r2SCAN gives ZnCrO4 (zinc chromate(VI)) in #12 (remark: has imaginary modes; without LO-TO splitting) a highest-frequency Γ mode without LO–TO splitting of 1015 cm-1.